Computed values

DD-PBE0 on HSE06 geometries run on rutile TiO2 (P42/mnm), F on O's site next to F on O's site, charge +1, spin 1/2, about C1 symmetry, nucleus: F with 3 Ti at 2.12 to 2.14 Å, part of the defect, 6.78 Å from the atom with the most spin (remark: this charge is never the stable one) finished: a_iso(¹⁹F) = -0.06 MHz, anisotropic ¹⁹F hyperfine constant b (A∥ = a + 2b) = 0.21 MHz, integrated spin magnetization in the atom's Voronoi volume = 0.000 electrons
r2SCAN on HSE06 geometries run on 4H-SiC (P63mc), F on C's site next to vanadium (V, which isn't a vacancy) on Si's site, 4H polytype, charge -1, spin 3/2, on the hexagonal site of Si and the quasi-cubic site of C, about Cs symmetry, nucleus: F with 1 Si at 1.62 Å and 1 V at 1.97 Å, part of the defect, 1.97 Å from the atom with the most spin (remark: in a test radical the isotropic part was over 25% off the all-electron value) finished: a_iso(¹⁹F) = 35.2 MHz, anisotropic ¹⁹F hyperfine constant b (A∥ = a + 2b) = 21.5 MHz
PBEsol on HSE06 geometries run on MgO, (v_Mg–F_O) defect complex, charge +1, spin 1, about Cs symmetry, nucleus: F with 5 Mg at 2.08 to 2.20 Å, part of the defect, 4.32 Å from the atom with the most spin (remark: HSE06, which gave the structure, may spread the hole too far; in a test radical the isotropic part was over 25% off the all-electron value) finished: a_iso(¹⁹F) = -2.43 MHz, anisotropic ¹⁹F hyperfine constant b (A∥ = a + 2b) = 1.06 MHz
hybrid DFT (HSE06) run on monoclinic ZrO2 (P21/c), F on O's site next to Ge on Zr's site, charge 0, spin 1/2, on the O site with 3 Zr at a mean 2.09 Å, about C1 symmetry, nucleus: F with 2 Zr at 2.10 to 2.22 Å, part of the defect, 2.48 Å from the atom with the most spin (remark: this charge is never the stable one; in a test radical the isotropic part was over 25% off the all-electron value) finished: a_iso(¹⁹F) = 296 MHz, anisotropic ¹⁹F hyperfine constant b (A∥ = a + 2b) = 41.7 MHz